First-principles data

hydrogenated amorphous silicon nitride (SiN:H) with 20% H (modelled as Si44N62H26), reaction Si-N + HF → Si-F + H-N of one molecule with one Si-N bond, at one 1.76 Å bond picked as typical, with the attacked Si bonded to 4 N, and the leaving N to 3 Si at angles of 120° and 122° to the bond by PBE0-D3(BJ) on r2SCAN+rVV10 geometries (remark: the same calculation in r2SCAN+rVV10 missed its lab check on reaction energies; the glass is a bond-switching model; other bonds change too; the attacked bond doesn't fully break) => ΔrE relative to the infinitely separated molecule and glass, negative if exoergic 0.62 eV
4H-carborundum (space group P63mc, hexagonal), defect pair of O substituting for C and a H interstitial (O_C–H_i), 4H polytype, charge -1, C1 symmetry, atom: the defect's H, with 2 Si as neighbours by r2SCAN => on-site IFC along the stiffest principal axis (rest of the lattice fixed) 13.0 eV/Å², second-largest eigenvalue of the single-atom Hessian (all other atoms frozen) 6.59 eV/Å², smallest eigenvalue of the on-site force-constant matrix with all other atoms held fixed 5.15 eV/Å², harmonic zero-point energy difference (H minus D) 79 meV